Calculated properties

- the reaction cyclo[CH2CHCHCHCHCH]* → C6H6* + H* on Mo/Si-terminated tetragonal MoSi2(110): rev-vdW-DF2 (remark: this method missed its lab check) transition-state energy relative to the adsorbed reactant 0.87 eV
- vitreous GeS2, reaction Ge-S + NH3 → Ge-NH2 + H-S of one molecule with one Ge-S bond, at one 2.21 Å bond picked as typical, with the attacked Ge bonded to 4 S, and the leaving S to 2 Ge at an angle of 99° to the bond: rev-vdW-DF2 on r²SCAN+rVV10 geometries (remark: the same calculation in r2SCAN+rVV10 missed its lab check on reaction energies; a learned potential made the glass) reaction energy relative to the gas-phase molecule and the pristine glass (negative = exothermic) 0.60 eV
- nickel monoaluminide (NiAl) (space group Pm-3m, No. 221), germanium atoms randomly occupying aluminum lattice sites, 11.8 per 100 lattice sites, or 24% of the Al sites: LDA on PBEsol geometries density of states at the Fermi level 0.35 states/(eV atom)
- SiCl4* dissociation to SiCl3* + Cl* on the (111) face of Si-terminated CoSi2 carrying 3.6 CO per nm², 1.12 nm² cell: harmonic transition-state theory on RPBE//rev-vdW-DF2 (remark: may be too fast, as any rise to the separated fragments isn't counted) log10 of the reactive sticking probability at 300 °C, assuming no blocking by the layer -21.3